First-principles data

At the r²SCAN+rVV10 level, Co at an interstitial site (Co_{i}) in α-bismuth telluride shows a r_min(Co–Te), charge state q = +2 of 2.54 Å and a r_min(Co–Te), charge state q = +1 of 2.80 Å.